{"compound": "Cd3 Mg1 Se2 Te2", "space_group": "Amm2", "method": "HSE12", "conduction-band effective mass [mₑ]": 0.14}
{"compound": "Al3 As2 Sb1", "space_group": "I-4m2", "method": "DFT-PBEsol", "remark": "doubtful", "conduction-band effective mass [mₑ]": 0.33}
{"compound": "Ag2 I4 Se1", "space_group": "I4/m", "method": "DFT-PBEsol", "conduction-band effective mass [mₑ]": 0.48}
{"compound": "Ba4SSe3", "space_group": "Pmmm", "method": "rMS-RPBEl", "remark": "doubtful", "conduction-band effective mass [mₑ]": 0.45}
{"compound": "Ag3 Au1 Se1 Te1", "space_group": "Cm", "method": "rVV10", "conduction-band effective mass [mₑ]": 0.19}
{"compound": "K2 Li2 Se4 Ti1", "space_group": "C222", "method": "DFT (LDA)", "remark": "doubtful", "conduction-band effective mass [mₑ]": 1.31}
{"compound": "ordered Mg0.8Zn0.2O", "space_group": "C2/m", "method": "DFT-PBEsol", "conduction-band effective mass [mₑ]": 0.32}
{"compound": "Ca1 Pb3 S5 Sn1", "space_group": "Imm2", "method": "DFT-PBEsol", "conduction-band effective mass [mₑ]": 0.24}
{"compound": "In4GaAlP2As4", "space_group": "P1", "method": "DFT-PBEsol", "conduction-band effective mass [mₑ]": 0.04}
{"compound": "Cs2 O3 Sn2", "space_group": "R-3m", "method": "DFT-HSE06", "conduction-band effective mass [mₑ]": 0.33}
{"compound": "Lu1 O1 P1 Zn1", "space_group": "R-3m", "method": "DFT-r2SCAN", "conduction-band effective mass [mₑ]": 0.34}
{"compound": "Ca1 Hf2 O6 Pb1", "space_group": "Imm2", "method": "DFT-PBEsol", "conduction-band effective mass [mₑ]": 0.52}
{"compound": "ordered In0.5Al1.5O3", "space_group": "R-3", "method": "DFT-r2SCAN", "conduction-band effective mass [mₑ]": 0.39}
{"compound": "Au1 Br2 Rb3", "space_group": "Immm", "method": "SG4", "remark": "doubtful", "conduction-band effective mass [mₑ]": 0.64}
{"compound": "Ba1 Ca2 O3", "space_group": "Immm", "method": "AM05", "remark": "doubtful", "conduction-band effective mass [mₑ]": 0.50}
{"compound": "Ba1 Cu1 Sc1 Se3", "space_group": "Cmcm", "method": "DFT-PBEsol", "conduction-band effective mass [mₑ]": 0.67}